DFT results

hexagonal Y3Pt2Ag3 (space group #189) by r²SCAN -> DOS within ~0.4 eV of E_F 0.550 states/eV per atom
monoclinic Ti10VSb5 (space group #5), neutral Ti vacancy defect (6-fold site), 32-atom cell by GGA-PBEsol -> DOS within ~0.4 eV of E_F 1.022 states/eV per atom
RuRh2Ga3 (space group P-3m1) by MS2 -> DOS within ~0.4 eV of E_F 0.224 states/eV per atom
orthorhombic La2Pt4CuSi3 (space group #21), Pt-site Zn (site 1 of 3), 1 in 12 by r²SCAN -> DOS within ~0.4 eV of E_F 0.440 states/eV per atom
trigonal Al4N2PAs (space group #156), As-site C, 1 in 4 by r²SCAN+SOC -> DOS within ~0.4 eV of E_F 0.093 states/eV per atom
orthorhombic Sr2Cu3O5 (space group #65), Sr-site Rb, 1 in 8 by BEEF-vdW -> DOS within ~0.4 eV of E_F 0.287 states/eV per atom
Lu2Ir2O7 (space group Fd-3m), N substituting for O (next to 4 Lu), 1 in 28 by GGA-PBEsol -> DOS within ~0.4 eV of E_F 0.449 states/eV per atom
AgGeSiP3 (space group Cm), Fe substituting for Ge, 16.7% Fe by GGA-PBEsol -> DOS within ~0.4 eV of E_F 0.205 states/eV per atom, spin polarisation near the Fermi level -1.94 %, net spin magnetic moment per cell 1.149 Bohr magnetons, highest spin moment of any atom 0.800 Bohr magnetons